ZrCuSiAs in P4/nmm | GGA-PBE | DOS within ~0.4 eV of EF: 0.207 states/eV per atom
ordered Sn0.4Si0.1Ge0.5 in R3m, N at the Ge position (next to 3 Ge and 1 Sn), with 20% nitrogen | GGA-PBEsol | DOS within ~0.4 eV of EF: 0.261 states/eV per atom
Li3GaAl2O6 in C2/m | GGA-PBEsol | computed largest energy gap near the Fermi level: 5.125 eV | computed gap between the highest occupied and lowest unoccupied levels: 5.125 eV
ordered Hg0.5Zn0.5S in R3m | GGA-PBEsol | harmonic mean of the directional hole effective masses: 0.146 m0
Cd3SSe2 in P-3m1, Ga substituting for Cd (next to 6 Se), 1 in 12 | PET-OMAD-S (machine-learned potential) | energy of substitution: 0.1 eV
PtPBr in P3m1 | PBE+D3(BJ) | heat of formation: -0.3 eV/atom
FeMnSSe in R3m | LDA | magnetization M: 1.2 μB per atom
Co in Fm-3m, (111) surface, 18.0 Å film | LDA | WF: 5.2 eV [experimental value: Co (fcc, Fm-3m): work function 5 eV]